Calculated properties

Task: estimate the rev-vdW-DF2 result for the SiCl(ads) layer on NiSi(010) (Ni/Si-term., b < a < c) (1.16 nm² cell) (remark: not checked against measurements).
Answer: E$_f$/adsorbate (mean) at 0.9 per nm², gas references SiH$_4$, HCl and H$_2$ -1.85 eV, E$_f$/adsorbate (mean) at 6.9 per nm², gas references SiH$_4$, HCl and H$_2$ -2.01 eV, E$_f$/adsorbate (mean) at 7.8 per nm², gas references SiH$_4$, HCl and H$_2$ -1.79 eV and E$_f$/adsorbate (mean) at 8.7 per nm², gas references SiH$_4$, HCl and H$_2$ -1.60 eV

Task: estimate the optB88-vdW//rev-vdW-DF2 result for SiH$_3$ overlayer on Ru(10$\bar{1}$5) (1.35 nm² cell) (remark: at best metastable in rev-vdW-DF2).
Answer: average formation energy per adsorbate at a coverage of 0.7 nm⁻², relative to gas-phase SiH$_4$ and H$_2$ -2.26 eV, average formation energy per adsorbate at a coverage of 5.2 nm⁻², relative to gas-phase SiH$_4$ and H$_2$ -2.11 eV and average formation energy per adsorbate at a coverage of 5.9 nm⁻², relative to gas-phase SiH$_4$ and H$_2$ -2.06 eV

Q: What does rev-vdW-DF2 give for a Cp adlayer on silicon-terminated CoSi$_2$(111) (1.12 nm² cell) (remark: not checked against measurements)?
A: The average formation energy per adsorbate at a coverage of 0.9 nm⁻², relative to gas-phase CH$_4$ and H$_2$ is 5.40 eV, the average formation energy per adsorbate at a coverage of 1.8 nm⁻², relative to gas-phase CH$_4$ and H$_2$ is 5.47 eV and the average formation energy per adsorbate at a coverage of 2.7 nm⁻², relative to gas-phase CH$_4$ and H$_2$ is 5.54 eV.

Task: estimate the rev-vdW-DF2 result for an adlayer of iPr-amd on Co(0001) (1.33 nm² cell, iPr-amd: N,N'-diisopropylacetamidinate) (remark: not checked against measurements; at best metastable in rev-vdW-DF2; a forced packing, past saturation; the program warned about an electronic state).
Answer: E$_f$/adsorbate (mean) at 3.0 per nm², gas references CH$_4$, NH$_3$ and H$_2$ 7.65 eV

Task: estimate the optB88-vdW//rev-vdW-DF2 result for an adlayer of atomic F on Al-terminated Al3Ta(110) (1.4 nm² cell) (remark: not checked against measurements; the surface itself rearranges; lies above a mixture of thinner and denser layers in rev-vdW-DF2; may be far too high, as forms that rebuild the surface were set aside).
Answer: adlayer formation energy per adsorbate at 12.9/nm², with gas-phase F$_2$ as the reference state -4.43 eV

Task: estimate the rev-vdW-DF2 result for an adlayer of atomic Si on Si/Ti-terminated C54-TiSi2(131) (axes a < b < c) (1.11 nm² cell) (remark: not checked against measurements).
Answer: average formation energy per adsorbate at a coverage of 0.9 nm⁻², relative to gas-phase SiH$_4$ and H$_2$ -0.83 eV, average formation energy per adsorbate at a coverage of 2.7 nm⁻², relative to gas-phase SiH$_4$ and H$_2$ -0.78 eV, average formation energy per adsorbate at a coverage of 8.1 nm⁻², relative to gas-phase SiH$_4$ and H$_2$ -0.42 eV, average formation energy per adsorbate at a coverage of 10.9 nm⁻², relative to gas-phase SiH$_4$ and H$_2$ -0.39 eV, average formation energy per adsorbate at a coverage of 13.6 nm⁻², relative to gas-phase SiH$_4$ and H$_2$ -0.36 eV and average formation energy per adsorbate at a coverage of 16.3 nm⁻², relative to gas-phase SiH$_4$ and H$_2$ -0.25 eV

Q: What does optB88-vdW//rev-vdW-DF2 give for CN overlayer on Ir(211) (1.09 nm² cell)?
A: The E$_f$/adsorbate (mean) at 0.9 per nm², gas references CH$_4$, NH$_3$ and H$_2$ is 1.66 eV, the E$_f$/adsorbate (mean) at 2.7 per nm², gas references CH$_4$, NH$_3$ and H$_2$ is 1.66 eV, the E$_f$/adsorbate (mean) at 4.6 per nm², gas references CH$_4$, NH$_3$ and H$_2$ is 1.92 eV, the E$_f$/adsorbate (mean) at 5.5 per nm², gas references CH$_4$, NH$_3$ and H$_2$ is 2.00 eV, the E$_f$/adsorbate (mean) at 6.4 per nm², gas references CH$_4$, NH$_3$ and H$_2$ is 2.08 eV and the E$_f$/adsorbate (mean) at 8.2 per nm², gas references CH$_4$, NH$_3$ and H$_2$ is 2.21 eV.

Q: What does optB88-vdW//rev-vdW-DF2 give for the CHC adlayer on the Si-terminated NbSi$_2$(10$\bar{1}$2) surface (1.53 nm² cell) (remark: not checked against measurements)?
A: The average formation energy per adsorbate at a coverage of 0.7 nm⁻², relative to gas-phase CH$_4$ and H$_2$ is 2.09 eV, the average formation energy per adsorbate at a coverage of 2.6 nm⁻², relative to gas-phase CH$_4$ and H$_2$ is 2.26 eV, the average formation energy per adsorbate at a coverage of 3.3 nm⁻², relative to gas-phase CH$_4$ and H$_2$ is 2.31 eV and the average formation energy per adsorbate at a coverage of 3.9 nm⁻², relative to gas-phase CH$_4$ and H$_2$ is 2.40 eV.

Q: What does rev-vdW-DF2 give for SiH on Si-terminated t-MoSi$_2$(112) (1.24 nm² cell) (remark: not checked against measurements)?
A: The average formation energy per adsorbate at a coverage of 0.8 nm⁻², relative to gas-phase SiH$_4$ and H$_2$ is -0.31 eV, the average formation energy per adsorbate at a coverage of 7.3 nm⁻², relative to gas-phase SiH$_4$ and H$_2$ is -0.31 eV and the average formation energy per adsorbate at a coverage of 9.7 nm⁻², relative to gas-phase SiH$_4$ and H$_2$ is -0.24 eV.

Task: estimate the rev-vdW-DF2 result for iodine adatom layer on the NiAl(110) surface exposing both aluminum and nickel (0.94 nm² cell) (remark: not checked against measurements).
Answer: adlayer formation energy per adsorbate at 7.5/nm², with gas-phase I2 as the reference state -1.35 eV and adlayer formation energy per adsorbate at 8.5/nm², with gas-phase I2 as the reference state -1.25 eV

Q: What does RPBE//rev-vdW-DF2 give for bromine adatom layer on the silicon-terminated TaSi$_2$(10$\bar{1}$2) surface (1.53 nm² cell) (remark: not checked against measurements; the surface itself rearranges)?
A: The adlayer formation energy per adsorbate at 7.9/nm², with gas-phase Br$_2$ as the reference state is -1.21 eV and the adlayer formation energy per adsorbate at 9.2/nm², with gas-phase Br$_2$ as the reference state is -1.02 eV.

Q: What does rev-vdW-DF2 give for SiH$_3$ overlayer on Rh(211) (1.07 nm² cell) (remark: at best metastable in rev-vdW-DF2)?
A: The average formation energy per adsorbate at a coverage of 0.9 nm⁻², relative to gas-phase SiH$_4$ and H$_2$ is -2.49 eV.